Computed values

Q: What does PBE+D3(BJ) give for ordered Sb2Se0.25S2.75 (No. 6)?
A: The density is 4.933 g/cm³, the mean distance to the nearest neighbour is 2.551 Å, the lattice constant a is 10.94 Å, the lattice constant b is 3.851 Å, the lattice constant c is 11.23 Å and the β of the conventional cell is 90.20 °.